r²SCAN run on Ba3MgPa2O9 in P-3m1 finished: ΔHf = -3.48 eV atom⁻¹
r²SCAN+U run on Li3Mg2MoO6 in C2/m finished: ΔHf = -2.47 eV atom⁻¹
r²SCAN run on Sr2MgPd4Sn3 in P-4m2 finished: ΔHf = -0.74 eV atom⁻¹
r²SCAN run on CaHfCu4Al2 in P-6m2 finished: ΔHf = -0.28 eV atom⁻¹